Simulation summary

| Crystal | Case | Functional | Remark | Result |
|---|---|---|---|---|
| a-HfO2 surface, OH coverage 6.7 nm⁻² | reaction O-H* + AlEt3 → O-AlEt2* + C2H6 (first ligand exchange), 1.19 nm² surface cell | r2SCAN+rVV10 | one patch of a glass that a learned potential made | Bader atomic charge Q(H) of the reacting atom in the transition-state structure 0.47 e; Bader atomic charge Q(Al) of the reacting atom in the transition-state structure 2.42 e; Bader atomic charge Q(C) of the reacting atom in the transition-state structure -0.59 e |
| amorphous TiO2 with 4.1 OH per nm² | reaction [C5H5N]H* + HfCl4 → [C5H5N]HfCl3* + HCl at a full inhibitor layer of pyridine (bound by pyridine + H* → C5H6N*; 1.4 per nm²), less one molecule per cell,, 1.46 nm² cell | r2SCAN+rVV10 | one patch of a glass that a learned potential made | Bader atomic charge of the H atom taking part in the reaction, at the transition state 0.40 e; Bader atomic charge of the N atom taking part in the reaction, at the transition state -1.39 e; Bader atomic charge of the Hf atom taking part in the reaction, at the transition state 2.51 e; Bader atomic charge of the Cl atom taking part in the reaction, at the transition state -0.43 e |
| amorphous SiO2 with 4.1 OH per nm² | reaction O-H* + RuO4 → O-RuO3(OH)* at a full inhibitor layer of acetic acid (bound by AcOH + OH* → C2H3O2* + H2O; 3.4 per nm²), 1.45 nm² cell | r2SCAN+rVV10 | one patch of a glass that a learned potential made; the slab has a lower form | Bader atomic charge of the H atom taking part in the reaction, at the transition state 0.65 e; Bader atomic charge of the Ru atom taking part in the reaction, at the transition state 2.45 e |
| amorphous Si3N4 with 4.3 NH2 and 4.3 NH per nm² | reaction N-H* + MoO2Br2 → N-MoO2Br* + HBr at a full inhibitor layer of acetylacetone (enol) (bound by Hacac + NH2* → C5H7O2* + NH3; 3.4 per nm²), 1.16 nm² cell | r2SCAN+rVV10 | an unconfirmed saddle; one patch of a glass that a learned potential made; the slab has a lower form | Bader atomic charge of the H atom taking part in the reaction, at the transition state 0.25 e; Bader atomic charge of the Mo atom taking part in the reaction, at the transition state 2.43 e; Bader atomic charge of the Br atom taking part in the reaction, at the transition state -0.22 e |